First-principles data

According to rMS-RPBEl, a (001) slab of roterbärite (CuPdBiSe₃) (13.3 Å thick film) has an electron affinity of 4.1 eV.
According to SG4, Sc₄SbTe₂S₂ (space group C2/m, #12) (remark: doubtful: it includes the strain energy of another functional's geometry) has an enthalpy of formation of -1.4 eV per atom.
At the HSE06 level, Sc₃Pd₁₂In (space group P4/mmm, #123) shows an enthalpy of formation of -0.9 eV per atom.
At the r2SCAN+rVV10 level, a 2D sheet of CoC₄N₂H₄Cl₂ (space group Cmmm, #65) (1-layer) (remark: doubtful: the run may have ended in a false, metastable or unconverged electronic or spin state) shows a computed energy gap of 0.9 eV.
At the GGA-PBEsol level, BaWN₃ (space group C2/m, #12) shows a V/N of 17 Å³/atom.
At the PET-OMAD-S+D3(BJ) (machine-learned potential) level, Ba₃SiCl₂ (space group Immm, #71) shows a bulk modulus K of 25 GPa.
According to MACE-MPA-0 (machine-learned potential), Cu substituting for Pt in HfPtNi4 (space group F-43m) (1 in 4) has an energy of substitution of 0.8 eV.
At the GGA-PBEsol level, a (010) slab of Na₃ErCl₆ (space group P2₁/c, #14) (7.3 Å thick film) shows an electron affinity of 6.1 eV.
At the LDA+SOC level, Fe3Al4 (space group I4/mmm) shows a computed energy gap of 0.0 eV.
At the r²SCAN level, a (0001) slab of Fe₃As (space group P6₃/mmc, #194) (4.2 Å thick film) shows a net magnetization of 2.2 Bohr magnetons per atom.
According to HSE03, neutral Sc on the Co site (ScCo) in Sc₄RuCo (space group I422, #97) (24-atom simulation cell) has a N(E) within ~0.4 eV of EF of 0.848 states/eV per atom.
At the GGA-PBEsol level, neutral Sc on the Rh site (ScRh) in ScRhNi₄ (space group F4̄3m, #216) (24-atom cell, chemical potentials of the pure elements) shows a defect formation enthalpy ΔHf of -1.8 eV.
At the r²SCAN level, a (010) slab of Ca₂Cu₂Sn (space group C2/c, #15) (11.2 Å thick film) shows a mean nearest-neighbor separation of 2.695 Å, an extent of the slab's atomic coordinates along the surface normal of 9.579 Å and a minimum distance between any two atoms of 2.392 Å.
According to PET-MAD-S 1.6 (machine-learned potential), a neutral Al-on-Ga antisite (site 2 of 2) in Ir4Ga3Al (space group P4/mmm) (32-atom cell, from the pure elements) has a defect formation enthalpy ΔHf of -1.2 eV.
According to MS-PBEl, a (101̄0) slab of Sc₂As (space group P6̄2m, #189) (6.3 Å thick film) has a work function φ of 3.4 eV.
According to AM05, AgCu₂I₄ (space group I4̄, #82) has a N(E) within ~0.4 eV of EF of 0.773 states/eV per atom.
At the HSE06 level, a (001) slab of K₂CdSnS₄ (space group I4̄2m, #121) (6.7 Å thick film) shows a computed minimum direct band gap of 1.593 eV.
According to r²SCAN, a (100) slab of MnPt₇Ge₂ (space group I4/mmm, #139) (7.9 Å thick film) has a N(E) within ~0.2 eV of EF of 0.556 states/eV per atom, a spin polarization near the Fermi level of 2.38 % and a max. atomic spin moment ms of 4.305 Bohr magnetons.
At the GGA-PBEsol level, a (110)-oriented film of Hf₂MnRh (t ≈ 9 Å, outermost Mn atoms replaced with Ir) shows a work function φ of 4.4 eV.
According to AM05, a (311) slab of L12 FePd₃ (5.8 Å thick film) has a work function φ of 4.4 eV.
At the TM level, PdAu12Ag3 (space group P4/mmm) shows a N(E) within ~0.4 eV of EF of 0.315 states/eV per atom.
At the r2SCAN+rVV10 level, a (112̄0) slab of SrNiH₆ (space group R3̄m, #166) (4.7 Å thick film) shows an E_vac − E_VBM of 6.0 eV.
At the LDA level, a (010) slab of gallium niobate (GaNbO₄) (space group Pnc2, #30) (9.3 Å thick film) (remark: doubtful: it includes the strain energy of another functional's geometry) shows a surface energy of 2.0 J m⁻².
At the PET-OMat-S (machine-learned potential) level, a neutral native In interstitial (Inᵢ) in In₃PAs₂ (space group Cm, #8) (36-atom cell, chemical potentials of the pure elements) shows a defect formation enthalpy ΔHf of 1.6 eV.
At the v2-sregTM level, CaLa₂Zn (space group P4mm, #99) shows a N(E) within ~0.2 eV of EF of 1.220 states/eV per atom and an average band velocity magnitude at EF of 2.722 10⁵ m/s.
At the GGA-PBEsol level, Al substituting for Si (AlSi) (10-fold site) in molybdenum disilicide (MoSi₂) (space group Pnma, #62) (substitution level 1/16) shows an energy of substitution of 0.6 eV.
According to PBEsol+DMFT, CoBiAsO5 (space group P-1) has a largest long-lived d-shell local moment in the paramagnetic state of 2.876 Bohr magnetons and a maximum short-time (τ = 0) d-shell moment of 2.899 Bohr magnetons.
At the SevenNet-0 (machine-learned potential) level, neutral P on the Ti site (PTi) in TiIrP (space group Pnma, #62) (24-atom cell, chemical potentials of the pure elements) shows a defect formation enthalpy ΔHf of 2.5 eV.
According to HSE06, a (101̄0) slab of Ru₅Co (space group R32, #155) (8.0 Å thick film) (remark: doubtful: it includes the strain energy of another functional's geometry) has a surface energy of 2.2 J m⁻².
According to r2SCAN+SOC, Sc₂CrF₈ (space group C2/m, #12) has a max. atomic spin moment ms of 3.754 Bohr magnetons and a max. abs. orbital moment on a single atom of 0.034 Bohr magnetons.
According to GGA-PBEsol, CoAg₂Al₂ (space group R3m, #160) has a computed energy gap of 0.0 eV.
In experiments on Mg0.4Zn0.6O (alloy, wurtzite, P63mc), the optical gap is 4.35 eV (film, 298 K, direct-gap plot, excitonic edge, barrier layer, optical transmittance). At the optB88-vdW level, ordered Mg₀.₄Zn₀.₆O (space group Cm, #8) shows a computed widest gap in the density of states around EF of 1.840 eV and a computed E_LUMO − E_HOMO of 1.840 eV.